Calculated properties

With ωB97M-V//ωB97X-D3(BJ), we obtain for the gas-phase dissociation PMe2(SMe) → PMe(SMe) + CH3 (remark: not checked against measurements) a bond dissociation energy at 0 K of 2.93 eV.
Calculations on the reaction Et2S → C2H5S* + C2H5* (Et2S = diethyl sulfide) on clean (111) surface of copper (0.88 nm² cell) with optB88-vdW//r2SCAN+rVV10 (remark: not checked against measurements) yield an adsorbed-product state energy with respect to the isolated reactants (with annealing of the surface) of -0.72 eV.
Calculations on hexagonal CsK2 (P63/mmc) (r2SCAN structure) with r2SCAN + Boltzmann transport with a constant mean free path (remark: this method missed its lab check; the bands' parts of the mean Hall coefficient nearly cancel, so unequal scattering could change even its sign) yield a low-field Hall coefficient R0 for H ∥ a at T = 295 K of -6.90 ×10⁻¹⁰ m³/C, an ordinary Hall coefficient R0 in the low-field limit (T = 295 K, H ∥ c, negative for electrons) of -0.661 ×10⁻¹⁰ m³/C and an ordinary RH at 295 K (low-field limit, directional average, negative if electron-like) of -4.82 ×10⁻¹⁰ m³/C.
Calculations on the gas-phase reaction Ru(OAc)2 → Ru(OAc) + OAc with a collision-limit estimate on r2SCAN-D4//PBE0-D3(BJ) (remark: not checked against measurements) yield an upper bound on log10(k∞/s⁻¹) at 200 °C of -27.9, an upper bound on log10(k∞/s⁻¹) at 300 °C of -19.4 and an upper bound on log10(k∞/s⁻¹) at 400 °C of -13.5.
With ωB97M-V//ωB97X-D3(BJ), we obtain for the gas-phase dissociation GaMe(vinyl)⁺ → Ga(vinyl) + CH3⁺ (remark: not checked against measurements) a dissociation energy D_0 of 5.14 eV.
With ωB97M-V/C-PCM//B3LYP-D4, we obtain for the reaction of CH3C(O)OOH with Ge(OH)(SiH3)3 in water to give CH3COOH and Ge(OH)(SiH3)2(OSiH3) (undissociated molecules at 1 mol/L in pure water, no explicit solvent) (remark: checked against only a few measurements) a change in Gibbs energy on reaction at 25 °C of -442.3 kJ mol⁻¹.
Calculations on a Si dangling bond (backed by three Si) near the interface of HfO2 on Si(001) (0.6 Å into the Si from interface 1, the upper (001) face of Si against HfO2, total charge 0, reaction: Si-H → bare Si + H in a nearby bond) with HSE06 hybrid DFT (remark: one path at one site in one model; this method missed its lab check) yield a forward barrier height of 2.40 eV.
Calculations on the reaction AlCpCl* → AlCl* + (Cp)* on Al-terminated Al3Ta(110) with RPBE//rev-vdW-DF2 (remark: this method puts whole depositions too far uphill) yield an energy of reaction with all species adsorbed separately of 0.39 eV.
Calculations on the transition state of the gas-phase reaction Si(CH3)3(NHSi(CH3)3) + cyclo[OSiH2OSiH2OSiH2] → Si(CH3)3(NHSiH2OSiH2OSiH2OSi(CH3)3) (singlet path; second reactant: a molecular model of a siloxane ring of three Si; surface modeled: silica) with ωB97X-D3(BJ) yield a r_Si–N (breaking bond) of 2.00 angstrom, an order of the breaking silicon-nitrogen bond from Mayer analysis of 0.63, a r_Si–O (breaking bond) of 2.35 angstrom, an order of the breaking silicon-oxygen bond from Mayer analysis of 0.23, a Si···O separation in the nascent bond of 1.85 angstrom and a Mayer bond order of the forming Si-O bond of 0.64.
With transition-state theory on HSE06-D3(BJ)//r2SCAN+rVV10, we obtain for the reaction N-H* + MoCl5 → N-MoCl4* + HCl at a full inhibitor layer of (dimethylamino)trimethylsilane (bound by SiMe3(NMe2) + H* → SiC3H9* + C2H7N; 2.5 per nm²), less one molecule per cell, on amorphous Si2N2O (1.7 NH2/nm², 3.4 OH/nm², 3.4 NH/nm²) (1.18 nm² cell, gas at 10 Pa) (remark: not checked against measurements; its edge-sharing tetrahedra may be unusually reactive; its electronic state is in doubt; one patch of a glass that a learned potential made; the slab has a lower form; with estimated vibrations) a lg(k/s⁻¹) for the reaction starting from the adsorbed state, 400 °C of 5.1.
With DD-RSH-CAM, we obtain for Al-site La in monoclinic InAl7N8 (Cm) (an ordered alloy, on the 2a site with 4 N neighbours at a mean 1.91 Å) a distance between La and its nearest neighbor N in the +2 charge state of 2.23 angstrom, an off-center distance of the La dopant, charge state +2 of 0.14 angstrom, a distance between La and its nearest neighbor N in the +1 charge state of 2.28 angstrom, an off-center distance of the La dopant, charge state +1 of 0.11 angstrom, a distance between La and its nearest neighbor N in the 0 charge state of 2.27 angstrom and an off-center distance of the La dopant, charge state 0 of 0.05 angstrom.
Calculations on the Zn–Zn complex (Zn_Ga–Zn_Ga) in monoclinic InGaZnO4 (P2/m) (Ga and Zn ordered in rows, charge -1, spin 1/2, about Cs symmetry, nucleus: In with 6 O at 2.16 to 2.21 Å, 3.28 Å from the atom with the most spin) with DD-PBE0 on HSE06 geometries yield a ¹¹⁵In nuclear quadrupole coupling constant of 148 MHz and a net spin within the atom's Voronoi cell of -0.002 electrons.